HfZrPt in #123 by r2SCAN meta-GGA -> ε2 at 3 eV excluding the intraband (Drude) term 16, ε2 at 5 eV excluding the intraband (Drude) term 14
BaNi2InSn in P4/nmm by r2SCAN meta-GGA -> ε2 at 3 eV excluding the intraband (Drude) term 7.8, ε2 at 5 eV excluding the intraband (Drude) term 6.1
MgPd₃Au₄ in #21 by r2SCAN meta-GGA -> ε2 at 3 eV excluding the intraband (Drude) term 9.8, ε2 at 5 eV excluding the intraband (Drude) term 5.0
ZrNiAl₅ in #123 by r2SCAN meta-GGA -> ε2 at 3 eV excluding the intraband (Drude) term 17, ε2 at 5 eV excluding the intraband (Drude) term 11
CaAu₄Si in #63 by r2SCAN meta-GGA -> ε2 at 3 eV excluding the intraband (Drude) term 7.8, ε2 at 5 eV excluding the intraband (Drude) term 5.7
Co₄NiRhIr₂ in #123 by r2SCAN meta-GGA -> ε2 at 0.5 eV excluding the intraband (Drude) term 119, ε2 at 0.75 eV excluding the intraband (Drude) term 67, ε2 at 1 eV excluding the intraband (Drude) term 46, ε2 at 1.25 eV excluding the intraband (Drude) term 40, ε2 at 1.5 eV excluding the intraband (Drude) term 34, ε2 at 2 eV excluding the intraband (Drude) term 26
TaWIr₂ in #123 by r2SCAN meta-GGA -> ε2 at 3 eV excluding the intraband (Drude) term 22, ε2 at 5 eV excluding the intraband (Drude) term 14
Sc₂MoRh₉ in #123 by r2SCAN meta-GGA -> ε2 at 3 eV excluding the intraband (Drude) term 26, ε2 at 5 eV excluding the intraband (Drude) term 8.2
TiNiCuGa in #216 by r2SCAN meta-GGA -> ε2 at 3 eV excluding the intraband (Drude) term 13, ε2 at 5 eV excluding the intraband (Drude) term 8.9
RbCu₄S₃ in #123 by r2SCAN meta-GGA -> ε2 at 0.5 eV excluding the intraband (Drude) term 3.5, ε2 at 0.75 eV excluding the intraband (Drude) term 2.0, ε2 at 1 eV excluding the intraband (Drude) term 2.7, ε2 at 1.25 eV excluding the intraband (Drude) term 2.0, ε2 at 1.5 eV excluding the intraband (Drude) term 3.8, ε2 at 2 eV excluding the intraband (Drude) term 0.92
Fe₂CoInN in #123 by r2SCAN meta-GGA -> ε2 at 3 eV excluding the intraband (Drude) term 14, ε2 at 5 eV excluding the intraband (Drude) term 10
Sr₂Pt₄SnAs₃ in #115 by r2SCAN meta-GGA -> ε2 at 0.5 eV excluding the intraband (Drude) term 70, ε2 at 0.75 eV excluding the intraband (Drude) term 31, ε2 at 1 eV excluding the intraband (Drude) term 25, ε2 at 1.25 eV excluding the intraband (Drude) term 20, ε2 at 1.5 eV excluding the intraband (Drude) term 16, ε2 at 2 eV excluding the intraband (Drude) term 11
LaPd₂In₃ in #191 by r2SCAN meta-GGA -> ε2 at 3 eV excluding the intraband (Drude) term 12, ε2 at 5 eV excluding the intraband (Drude) term 8.2
Ti₂Pt₂Cu₂InAl in #115 by r2SCAN meta-GGA -> ε2 at 0.5 eV excluding the intraband (Drude) term 1.7, ε2 at 0.75 eV excluding the intraband (Drude) term 3.0, ε2 at 1 eV excluding the intraband (Drude) term 35, ε2 at 1.25 eV excluding the intraband (Drude) term 43, ε2 at 1.5 eV excluding the intraband (Drude) term 31, ε2 at 2 eV excluding the intraband (Drude) term 19
Rh6CuGa5 in Cmmm by r2SCAN meta-GGA -> ε2 at 3 eV excluding the intraband (Drude) term 13, ε2 at 5 eV excluding the intraband (Drude) term 4.9
CaLa₃O₄Se₃ in #38 by r2SCAN meta-GGA -> ε2 at 0.5 eV excluding the intraband (Drude) term 0.40, ε2 at 0.75 eV excluding the intraband (Drude) term 0.43, ε2 at 1 eV excluding the intraband (Drude) term 9.8, ε2 at 1.25 eV excluding the intraband (Drude) term 10, ε2 at 1.5 eV excluding the intraband (Drude) term 5.6, ε2 at 2 eV excluding the intraband (Drude) term 1.1